Computed values

DFT (PBE) run on KFeSe2 in C2/c (remark: not the ground state) finished: lattice constant a = 7.337 Å, lattice constant b = 11.69 Å, lattice constant c = 5.600 Å, density = 3.784 g/cm³, mean distance to the nearest neighbour = 2.618 Å, β of the conventional cell = 112.5 °
WC run on TiTaSi2 (100) surface in Immm, 8.9 Å thick film (remark: doubtful: it includes the strain energy of another functional's geometry) finished: surface energy = 2.25 J/m²
DFT (PBEsol) run on Au, slab cut parallel to the (111) plane, roughly 7 Å in thickness, outermost Au sites occupied by Fe finished: mean distance to the nearest neighbour = 2.691 Å, height between the outermost atoms = 4.211 Å, distance from a replaced site to the nearest atom of the rest of the film = 2.691 Å
DFT (PBEsol) run on YIn2AlO6 in R3, Ce substituting for Y, 14.3% Ce (remark: doubtful: the moment doesn't fit the electron count, so bands are partly filled on this k-mesh) finished: net spin moment of the cell = 0.750 μB, largest spin moment on one atom = 0.683 μB